DFT results

CoVO4 in Cmmm
functional: MACE-MPA-0 (machine-learned potential)
G_Hill: 62.61 GPa
isotropic Young's modulus in the Voigt–Reuss–Hill (VRH) scheme: 157.9 GPa

ordered In0.5Al1.5O3 in Cm, on the lattice of InGa3O6
functional: DFT-PBE
⟨d_NN⟩: 1.891 Å
average distance from the Al site to the atoms in its nearest-neighbour shell: 1.992 Å

Ti3Se2O4 in C2
functional: SCAN
remark: doubtful: it includes the strain energy of another functional's geometry
ΔH_f: -2.45 eV per atom

CdSnO2 in P4mm, at 1.5 GPa
functional: rev-vdW-DF2
theoretical smallest direct gap: 1.085 eV

PtPdSi in F-43m
functional: rev-vdW-DF2
V/N: 15.6 Å³ per atom

YDy3Ni4Sb4 in P-43m, at 12 GPa
functional: DFT-r2SCAN
remark: doubtful: the gap is so narrow that the bands may be crossed or inverted
theoretical E_g: 0.12 eV

α-strontium disilicide
functional: DFT-r2SCAN
lowest zone-centre optic mode frequency (negative when imaginary): 65.03 cm⁻¹

Ta2WRu9 in P4/mmm, +1% biaxial strain in the (001) plane
functional: DFT-PBE
near-Fermi-level density of states (DOS, window half-width ≈ 0.4 eV): 1.025 states/eV per atom

YFe5 in P6/mmm, -1% biaxial strain in the (0001) plane
functional: DFT-PBEsol
net spin moment: 1.46 μB/atom

ordered In0.5Ga0.5S in P-6m2
functional: vdW-DF-cx
incompressibility: 35 GPa

ordered In0.5Ga0.5Sb in F-43m
functional: PET-MAD-S 1.6 (machine-learned potential)
V/N: 32.0 Å³ per atom

L12 Fe3Pt in Pm-3m
functional: SevenNet-0 (machine-learned potential)
G_Hill: 29.44 GPa
isotropic Young's modulus in the Voigt–Reuss–Hill (VRH) scheme: 83.11 GPa
elastic modulus C11: 164.2 GPa
elastic modulus C12: 153.0 GPa
elastic modulus C44: 73.38 GPa
ν_VRH: 0.412